DFT results

compound; space group; case; functional; magnetization M [μB/atom]
L12 Fe3Ni; Pm-3m; -; WC; 1.49
RuCo; Cmmm; -; DFT-r2SCAN; 1.58
Mn2Co4TlGa; R-3m; -; DFT-r2SCAN; 1.38
MnPtTe2; Pmma; -; DFT-HSE06; 0.95
CdCrSSe; R3m; -; DFT-r2SCAN; 0.00
K4CuNiF8; P4/mmm; -; PBE+U; 0.21
CoNi2Al3; P4/mmm; -; DFT-PBEsol; 0.05
neodymium oxyselenide; P-3m1; ε_biax = +2% in the (0001) plane, all other strains zero; DFT-PBEsol; 1.20
VNbO4; P21; AFM stacking of FM (001) layers; DFT-r2SCAN; 0.00
FeScO3; R32; -; AM05; 0.00
La2RuAlO6; I4/m; ε_biax = +1% in the (001) plane, all other strains zero; DFT (LDA); 0.10
NiBrI; R3m; +1.5% biaxial strain parallel to (0001); PBE+D3(BJ); 0.00